Simulation summary

Co1 Cu1 Ni6 (P4/mmm, No. 123)
functional: optB88-vdW
density of states within about 0.2 eV of the Fermi level: 1.175 states/eV per atom
spin polarisation near the Fermi level: -71.33 %
largest spin moment on one atom: 1.667 μB

C1 In1 Mn3 (Pm-3m, No. 221), cell parameters taken from Ti3InC
functional: PBEsol
density of states within about 0.2 eV of the Fermi level: 0.713 states/eV per atom
spin polarisation near the Fermi level: -39.45 %
largest spin moment on one atom: 3.171 μB
Drude plasma energy (mean over directions): 3.215 eV
resistivity times mean free path, ρλ (mean over directions): 14.98 10⁻¹⁶ Ω m²